Simulation summary

GeSnC in I-4m2, No. 119 was studied in DFT-PBEsol, where its ΔEf equals 0.66 eV atom⁻¹.